{"compound": "Cd3Zn2S2Se3(11-20)", "space_group": "R3m", "system": "film 4.1 angstroms in thickness", "method": "optPBE-vdW", "CBM depth below vacuum [eV]": 3.97}
{"compound": "Ge2HfTiO6", "space_group": "R3m", "method": "DFT (PBEsol)", "lowest zone-center optical phonon frequency (negative if imaginary) [cm⁻¹]": 82.60}
{"compound": "LaRhSn5", "space_group": "P4/mmm", "method": "optB86b-vdW", "D(E) averaged from about 0.4 eV below to about 0.4 eV above EF [states/eV per atom]": 0.510}
{"compound": "MnBiAsO5", "space_group": "P-1", "system": "Ni_{Mn}, sublattice concentration 1/4", "method": "DFT (PBEsol)", "theoretical widest band gap in the vicinity of the Fermi level [eV]": 0.561, "theoretical highest occupied to lowest unoccupied eigenvalue gap [eV]": 0.561}
{"compound": "Sr2Ga3Al", "space_group": "P-6m2", "system": "Sn substituting for Ga (site 2 of 3), 1 in 12", "method": "DFT (PBEsol)", "remark": "doubtful", "energy of substitution [eV]": -0.31}
{"compound": "BaAl2Ge2(100)", "space_group": "I4/mmm", "system": "film 8.5 angstroms in thickness", "method": "DFT (PBEsol)", "surface energy σ [J/m^2]": 0.82}
{"compound": "GeRhTe3", "space_group": "R-3", "system": "atomically thin sheet, layer number N = 1", "method": "r2SCAN+D3(BJ)", "E_vac − E_VBM [eV]": 5.06}
{"compound": "ScHfCu(110)", "space_group": "I4mm", "system": "film 8.9 angstroms in thickness", "method": "r2SCAN+SOC", "D(E) averaged from about 0.2 eV below to about 0.2 eV above EF [states/eV per atom]": 0.987}
{"compound": "SrV3O7", "space_group": "Pmmn", "system": "Au substituting for V (10-fold site), 16.7% Au", "method": "DSH", "theoretical widest band gap in the vicinity of the Fermi level [eV]": 3.569, "theoretical highest occupied to lowest unoccupied eigenvalue gap [eV]": 3.569, "total magnetization of the cell [μB]": 4, "max. atomic spin moment ms [μB]": 0.828}
{"compound": "Au3Zn13", "space_group": "Amm2", "system": "neutral N interstitial, 32-atom cell", "method": "r2SCAN+SOC", "D(E) averaged from about 0.4 eV below to about 0.4 eV above EF [states/eV per atom]": 0.250}
{"compound": "Ti2IrGe2", "space_group": "P4/mnc", "method": "TASK", "D(E) averaged from about 0.4 eV below to about 0.4 eV above EF [states/eV per atom]": 0.597}
{"compound": "In8Al", "space_group": "I4/mmm", "method": "PET-MAD-S 1.6 (machine-learned potential)", "enthalpy of formation [eV/atom]": 0.06}